Calculated properties

CoCu2Al8 (C2/m)
functional: DFT-PBEsol
minimum optical phonon frequency ω_min at the Γ point (imaginary modes negative): 95.33 1/cm

VTe5 (Cmcm)
functional: rVV10
minimum optical phonon frequency ω_min at the Γ point (imaginary modes negative): 19.25 1/cm

Hf4FeSi (P4/mcc)
functional: SevenNet-l3i5 (machine-learned potential)
minimum optical phonon frequency ω_min at the Γ point (imaginary modes negative): 35.31 1/cm

Zr6AlAs2 (P-62m)
functional: PET-OMat-S (machine-learned potential)
minimum optical phonon frequency ω_min at the Γ point (imaginary modes negative): 80.52 1/cm

SrCaPtAl (R3m)
functional: DFT-PBEsol
minimum optical phonon frequency ω_min at the Γ point (imaginary modes negative): 78.07 1/cm

YPt2GaSi (P4/nmm)
functional: PET-OMAD-S (machine-learned potential)
minimum optical phonon frequency ω_min at the Γ point (imaginary modes negative): 56.45 1/cm

TiV5W6 (Immm)
functional: DFT-PBEsol
minimum optical phonon frequency ω_min at the Γ point (imaginary modes negative): 119.8 1/cm

Ni5Cu4 (I4/mmm)
functional: DFT-PBEsol
minimum optical phonon frequency ω_min at the Γ point (imaginary modes negative): 166.5 1/cm

Ba2YS3 (C2/m)
functional: SevenNet-l3i5 (machine-learned potential)
minimum optical phonon frequency ω_min at the Γ point (imaginary modes negative): 60.78 1/cm

CrCo2 (Cmcm)
functional: DFT-r2SCAN
minimum optical phonon frequency ω_min at the Γ point (imaginary modes negative): 148.9 1/cm

TaNb2VN4 (P3m1)
functional: DFT-PBEsol
minimum optical phonon frequency ω_min at the Γ point (imaginary modes negative): 122.1 1/cm

TaWMo4 (Cmmm)
functional: DFT-PBEsol
minimum optical phonon frequency ω_min at the Γ point (imaginary modes negative): 145.7 1/cm

Sc5ZrN6 (C2/m)
functional: DFT-r2SCAN
minimum optical phonon frequency ω_min at the Γ point (imaginary modes negative): 199.3 1/cm

AgHg2BSe4 (I-4)
functional: PET-OMat-S+D3(BJ) (machine-learned potential)
minimum optical phonon frequency ω_min at the Γ point (imaginary modes negative): 15.43 1/cm

Ti4InSnC2 (P-6m2)
functional: PET-MAD-S 1.6 (machine-learned potential)
minimum optical phonon frequency ω_min at the Γ point (imaginary modes negative): 64.48 1/cm

ordered TiIn0.8Ga0.2 (P4/mmm)
functional: SevenNet-0 (machine-learned potential)
minimum optical phonon frequency ω_min at the Γ point (imaginary modes negative): 39.58 1/cm

Ba2ThAg2Se5 (C2/m)
functional: DFT-PBEsol
minimum optical phonon frequency ω_min at the Γ point (imaginary modes negative): 39.07 1/cm

Mn2Fe2Co (Fmmm)
functional: MEAM (force field)
minimum optical phonon frequency ω_min at the Γ point (imaginary modes negative): 50.23 1/cm

MgPtPdAl (F-43m)
functional: MACE-MPA-0 (machine-learned potential)
minimum optical phonon frequency ω_min at the Γ point (imaginary modes negative): 109.5 1/cm

Ta2NbP (Cmcm)
functional: DFT-PBEsol
minimum optical phonon frequency ω_min at the Γ point (imaginary modes negative): 83.08 1/cm

InSbSnS (R3m)
functional: PET-MAD-S 1.6 (machine-learned potential)
minimum optical phonon frequency ω_min at the Γ point (imaginary modes negative): 47.61 1/cm

Ba2TaS2Se2 (I4/mmm)
functional: PET-MAD-S 1.6 (machine-learned potential)
minimum optical phonon frequency ω_min at the Γ point (imaginary modes negative): 61.16 1/cm

Nb3W (R-3m)
functional: PET-MAD-S 1.6 (machine-learned potential)
minimum optical phonon frequency ω_min at the Γ point (imaginary modes negative): 119.9 1/cm

SrCa5O6 (C2/m)
functional: MACE-MPA-0 (machine-learned potential)
minimum optical phonon frequency ω_min at the Γ point (imaginary modes negative): 144.7 1/cm